First-principles data

Within r2SCAN+rVV10 shifted to the HSE06 gap, Cs₂RuO₃ (P-62c) is found to have a photon energy at which the direct absorption coefficient reaches 1 μm⁻¹ of 3.43 eV, a calculated onset energy in excess of the band gap Eg of 0.00 eV, a photon energy at which the direct absorption coefficient reaches 10 μm⁻¹ of 3.43 eV, a direct optical absorption coefficient α at λ = 589 nm of 0.00 per μm and an ideal solar cell efficiency for a 0.5 μm thick absorber with direct absorption only of 0.4 %.

Within r2SCAN+rVV10 shifted to the HSE06 gap, C₁₁H₉Cl₂NO₂ (P-1) is found to have a photon energy at which the direct absorption coefficient reaches 1 μm⁻¹ of 3.85 eV, a calculated onset energy in excess of the band gap Eg of 0.00 eV, a photon energy at which the direct absorption coefficient reaches 10 μm⁻¹ of 3.89 eV, a direct optical absorption coefficient α at λ = 589 nm of 0.00 per μm and an ideal solar cell efficiency for a 0.5 μm thick absorber with direct absorption only of 0.2 %.

Sc₃SeBr₄Cl₃ (P3m1) was studied in r2SCAN+rVV10 shifted to the HSE06 gap, where its photon energy at which the direct absorption coefficient reaches 1 μm⁻¹ equals 3.69 eV, its calculated onset energy in excess of the band gap Eg equals 0.02 eV, its photon energy at which the direct absorption coefficient reaches 10 μm⁻¹ equals 3.83 eV, its direct optical absorption coefficient α at λ = 589 nm equals 0.00 per μm and its ideal solar cell efficiency for a 0.5 μm thick absorber with direct absorption only equals 0.6 %.

Within r2SCAN+rVV10 shifted to the HSE06 gap, ordered Rb₀.₂K₀.₈Br (I4/mmm) is found to have a photon energy at which the direct absorption coefficient reaches 1 μm⁻¹ of 5.64 eV, a calculated onset energy in excess of the band gap Eg of 0.01 eV, a photon energy at which the direct absorption coefficient reaches 10 μm⁻¹ of 6.38 eV, a direct optical absorption coefficient α at λ = 589 nm of 0.00 per μm and an ideal solar cell efficiency for a 0.5 μm thick absorber with direct absorption only of 0.0 %.

Ca₂AgGaF₈ (Cmmm) was studied in r2SCAN shifted to the HSE06 gap, where its photon energy at which the direct absorption coefficient reaches 1 μm⁻¹ equals 6.04 eV, its calculated onset energy in excess of the band gap Eg equals 1.56 eV, its photon energy at which the direct absorption coefficient reaches 10 μm⁻¹ equals 8.35 eV, its direct optical absorption coefficient α at λ = 589 nm equals 0.00 per μm and its ideal solar cell efficiency for a 0.5 μm thick absorber with direct absorption only equals 0.0 %.

SrB₂O₄ (strontium metaborate) (Cccm) was studied in r2SCAN shifted to the HSE06 gap, where its photon energy at which the direct absorption coefficient reaches 1 μm⁻¹ equals 7.01 eV, its calculated onset energy in excess of the band gap Eg equals 0.19 eV, its photon energy at which the direct absorption coefficient reaches 10 μm⁻¹ equals 9.88 eV, its direct optical absorption coefficient α at λ = 589 nm equals 0.00 per μm and its ideal solar cell efficiency for a 0.5 μm thick absorber with direct absorption only equals 0.0 %.

Li₃CeSe₃ (R-3) was studied in r2SCAN shifted to the HSE06 gap, where its photon energy at which the direct absorption coefficient reaches 1 μm⁻¹ equals 4.28 eV, its calculated onset energy in excess of the band gap Eg equals 0.81 eV, its photon energy at which the direct absorption coefficient reaches 10 μm⁻¹ equals 5.47 eV, its direct optical absorption coefficient α at λ = 589 nm equals 0.00 per μm and its ideal solar cell efficiency for a 0.5 μm thick absorber with direct absorption only equals 0.1 %.

C₉H₁₃N₅O₆ (P-1) was studied in r2SCAN+rVV10 shifted to the HSE06 gap, where its photon energy at which the direct absorption coefficient reaches 1 μm⁻¹ equals 3.20 eV, its calculated onset energy in excess of the band gap Eg equals 0.16 eV, its photon energy at which the direct absorption coefficient reaches 10 μm⁻¹ equals 3.21 eV, its direct optical absorption coefficient α at λ = 589 nm equals 0.00 per μm and its ideal solar cell efficiency for a 0.5 μm thick absorber with direct absorption only equals 2.6 %.